DFT results

With DFT (r2SCAN), we obtain for LiLa2RuO6 (P21/c) a ΔH_f of -2.7 eV per atom.
Calculations on Y2Zn7Al (P4mm) with DFT (r2SCAN) yield a ΔH_f of -0.4 eV per atom.
With DFT (r2SCAN), we obtain for Sr3Y(BO3)3 (BOYS) (R-3) a ΔH_f of -3.2 eV per atom.
Calculations on Cd2P2O7 (cadmium pyrophosphate) (P-1) with r2SCAN+rVV10 yield a ΔH_f of -2.2 eV per atom.
With DFT (r2SCAN), we obtain for Pd6Au2Al (P42/mnm) a ΔH_f of -0.3 eV per atom.
Calculations on NdPd2Pt3 (P6/mmm) with DFT (r2SCAN) yield a ΔH_f of -0.7 eV per atom.
With r2SCAN+rVV10, we obtain for Ta6Nb (R-3) a ΔH_f of 0.0 eV per atom.
With DFT (r2SCAN), we obtain for K2AgF4 (potassium tetrafluoroargentate(II)) (P21/c) a ΔH_f of -2.3 eV per atom.
Calculations on Pb2Te3O8 (Cmcm) with DFT (r2SCAN) yield a ΔH_f of -1.2 eV per atom.
Calculations on LiNi4Ge2 (P42/mnm) with DFT (r2SCAN) yield a ΔH_f of -0.3 eV per atom.
Calculations on ordered Mg0.4Cd0.2Zn0.4Se (Imm2) with r2SCAN+rVV10 yield a ΔH_f of -1.0 eV per atom.
With DFT (r2SCAN), we obtain for Mg16Co15SnGe16 (I-42m) a ΔH_f of -0.2 eV per atom.
With r2SCANh, we obtain for Bi16Mg7ScO48 (Fmmm) a ΔH_f of -1.4 eV per atom.
With DFT (r2SCAN), we obtain for CuZr4S8 (F-43m) a ΔH_f of -1.7 eV per atom.
With DFT (r2SCAN), we obtain for Rb4In2S5 (P-1) a ΔH_f of -1.2 eV per atom.
Calculations on BiSbTeSe2 (R3m) with optB86b-vdW yield a ΔH_f of -0.3 eV per atom.
With DFT (r2SCAN), we obtain for Ti15Sb (P-6m2) (spin polarization neglected) a ΔH_f of -0.1 eV per atom.
Calculations on TiPdCu2 (Pmmn) with r2SCAN+rVV10 yield a ΔH_f of -0.3 eV per atom.
Calculations on Ga16Sn7OsO32 (Cm) with r2SCANh yield a ΔH_f of -1.7 eV per atom.
Calculations on CoGa15Si8Te8 (C2) with r2SCAN+rVV10 yield a ΔH_f of -0.1 eV per atom.
With DFT (r2SCAN), we obtain for BaSrZrNbO6 (F-43m) a ΔH_f of -3.3 eV per atom.
With DFT (r2SCAN), we obtain for CoPt8 (I4/mmm) a ΔH_f of -0.1 eV per atom.
Calculations on YNi6Ge4 (R-3m) with DFT (r2SCAN) yield a ΔH_f of -0.3 eV per atom.
Calculations on LiZnI3 (Cmc21) with HSE06+D3 yield a ΔH_f of -0.9 eV per atom.
Calculations on NaGaP (C2/m) with r2SCAN+rVV10 yield a ΔH_f of -0.5 eV per atom.
Calculations on Gd2BiO2 (I4/mmm) with DFT (r2SCAN) yield a ΔH_f of -2.9 eV per atom.
With r2SCAN+D4, we obtain for Ac3N2 (R-3m) a ΔH_f of -1.1 eV per atom.
Calculations on LuCoAl (Amm2) with DFT (r2SCAN) yield a ΔH_f of -0.4 eV per atom.
Calculations on Th3Ge2 (P4/mbm) with DFT (r2SCAN) yield a ΔH_f of -0.7 eV per atom.
Calculations on antiperovskite Sc3SnC with DFT (PBEsol) yield a ΔH_f of -0.9 eV per atom.
With r2SCANh, we obtain for Mg8Hg3BeS12 (P1) a ΔH_f of -1.3 eV per atom.
Calculations on SrSb2P (C2/m) with r2SCAN+rVV10 yield a ΔH_f of -0.6 eV per atom.